HoPdTl (P-62m) by r2SCAN meta-GGA -> modulus of rigidity (G) 29.1 GPa, E 79.2 GPa, Poisson's ratio 0.36, ρ_calc 12.1 g/cm3, bulk modulus 93.7 GPa, universal elastic anisotropy index 0.27
RuCr6Si (Pm-3, no. 200) by r2SCAN meta-GGA -> modulus of rigidity (G) 120 GPa, E 271 GPa, Poisson's ratio 0.13, ρ_calc 7.29 g/cm3, bulk modulus 121 GPa, universal elastic anisotropy index 0.04
Ca6Ge2ON (Fm-3m, no. 225) by r2SCAN meta-GGA -> modulus of rigidity (G) 43.8 GPa, E 107 GPa, Poisson's ratio 0.22, ρ_calc 3.23 g/cm3, bulk modulus 62.7 GPa, universal elastic anisotropy index 0.17
Ti2Zr13 (P-1, no. 2) by r2SCAN meta-GGA -> modulus of rigidity (G) 50.6 GPa, E 130 GPa, Poisson's ratio 0.28, ρ_calc 6.33 g/cm3, bulk modulus 98.8 GPa, universal elastic anisotropy index 0.23
GaTi4SiC2 (P-6m2, no. 187) by r2SCAN meta-GGA -> modulus of rigidity (G) 125 GPa, E 298 GPa, Poisson's ratio 0.19, ρ_calc 4.92 g/cm3, bulk modulus 162 GPa, universal elastic anisotropy index 0.01
Rh3CaSi2 (Imma, no. 74) by r2SCAN meta-GGA -> modulus of rigidity (G) 88.8 GPa, E 226 GPa, Poisson's ratio 0.27, ρ_calc 7.06 g/cm3, bulk modulus 164 GPa, universal elastic anisotropy index 0.08
Mn5Ti(PO4)6 (P1) by r²SCAN+U -> modulus of rigidity (G) 54.6 GPa, E 144 GPa, Poisson's ratio 0.32, ρ_calc 3.38 g/cm3, bulk modulus 130 GPa, universal elastic anisotropy index 0.22
GaAuSr (Imm2, no. 44) by r2SCAN meta-GGA -> modulus of rigidity (G) 23.1 GPa, E 60.5 GPa, Poisson's ratio 0.31, ρ_calc 8.21 g/cm3, bulk modulus 49.1 GPa, universal elastic anisotropy index 0.65